Calculated properties

With DFT-r2SCAN, we obtain for Ba3InRhO6 (R-3c) an electron density of states mass of 0.49 m_e, an effective density of conduction states at 300 K of 8.6e+18 per cm³, a distance to the next conduction band of 0.30 eV, a hole mass of 3.9 m_e, a hole density of states mass of 9.7 m_e and an effective density of valence states at 300 K of 7.6e+20 per cm³.
With DFT-r2SCAN, we obtain for Na2Cr2SiSe6 (C2/m) an electron density of states mass of 3.0 m_e, an effective density of conduction states at 300 K of 1.3e+20 per cm³, a distance to the next conduction band of its spin of 0.00 eV, a hole mass of 0.84 m_e, a hole density of states mass of 2.1 m_e and an effective density of valence states at 300 K of 7.6e+19 per cm³.
Calculations on SmMnTeO6 (Cc) with r²SCAN+U yield an electron density of states mass of 6.9 m_e, an effective density of conduction states at 300 K of 4.6e+20 per cm³, a distance to the next conduction band of its spin of 0.00 eV, a distance to the conduction bottom of the other spin of 1.02 eV, a hole mass of 5.0 m_e and a hole density of states mass of 3.2 m_e.
With r²SCAN+rVV10, we obtain for C10H14Cl4N4Zn (C2/c) an electron density of states mass of 4.7 m_e, an effective density of conduction states at 300 K of 2.6e+20 per cm³, a distance to the next conduction band of 0.00 eV, a hole mass of 4.6 m_e, a hole density of states mass of 3.7 m_e and an effective density of valence states at 300 K of 1.8e+20 per cm³.
With r²SCAN+rVV10, we obtain for CsPuSnSe3 (P2_1/m) an electron density of states mass of 3.2 m_e, an effective density of conduction states at 300 K of 1.5e+20 per cm³, a distance to the next conduction band of its spin of 0.00 eV, a distance to the conduction bottom of the other spin of 0.11 eV, a hole mass of 1.2 m_e and a hole density of states mass of 1.9 m_e.
Calculations on YTiF7 (P21/c) with DFT-r2SCAN yield an electron density of states mass of 22 m_e, an effective density of conduction states at 300 K of 2.5e+21 per cm³, a distance to the next conduction band of 0.00 eV, a hole mass of 23 m_e, a hole density of states mass of 16 m_e and an effective density of valence states at 300 K of 1.6e+21 per cm³.
With DFT-r2SCAN, we obtain for BaGaB4O8(OH)·H2O (P-1) an electron density of states mass of 0.55 m_e, an effective density of conduction states at 300 K of 1e+19 per cm³, a distance to the next conduction band of 1.48 eV, a hole mass of 8.3 m_e, a hole density of states mass of 8.9 m_e and an effective density of valence states at 300 K of 6.7e+20 per cm³.
Calculations on Sm5DyN6 (C2/m) with DFT-r2SCAN yield an electron density of states mass of 0.45 m_e, an effective density of conduction states at 300 K of 7.6e+18 per cm³, a distance to the next conduction band of 1.38 eV, a hole mass of 0.45 m_e, a hole density of states mass of 1.2 m_e and an effective density of valence states at 300 K of 3.1e+19 per cm³.
Calculations on RbGd2CuSe4 (Cmcm) with r²SCAN+rVV10 yield an electron density of states mass of 1.0 m_e, an effective density of conduction states at 300 K of 2.6e+19 per cm³, a distance to the next conduction band of its spin of 0.00 eV, a hole mass of 0.85 m_e, a hole density of states mass of 1.1 m_e and an effective density of valence states at 300 K of 2.7e+19 per cm³.
Calculations on C13H16N6O (P-1) with r²SCAN+rVV10 yield an electron density of states mass of 6.5 m_e, an effective density of conduction states at 300 K of 4.2e+20 per cm³, a distance to the next conduction band of 0.00 eV, a hole mass of 3.9 m_e, a hole density of states mass of 3.8 m_e and an effective density of valence states at 300 K of 1.9e+20 per cm³.
Calculations on KSn2VF8 (P-1) with r²SCAN+U+rVV10 yield an electron density of states mass of 13 m_e, an effective density of conduction states at 300 K of 1.2e+21 per cm³, a distance to the next conduction band of its spin of 1.20 eV, a distance to the conduction bottom of the other spin of 0.95 eV, a hole mass of 23 m_e and a hole density of states mass of 12 m_e.
With DFT-r2SCAN, we obtain for Zn2V2O7 (P-1) an electron density of states mass of 9.1 m_e, an effective density of conduction states at 300 K of 6.9e+20 per cm³, a distance to the next conduction band of 0.01 eV, a hole mass of 3.8 m_e, a hole density of states mass of 5.2 m_e and an effective density of valence states at 300 K of 3e+20 per cm³.